r2SCAN+rVV10//rev-vdW-DF2 predicts that the reaction HCOOH* → HCO* + OH* on Ru(0001) precovered with 1.9 (EtCp) per nm² (1.59 nm² of surface per periodic cell) (remark: not checked against measurements; an adsorbed state may be short-lived) has a reaction energy at infinite separation of the adsorbed species of -0.49 eV.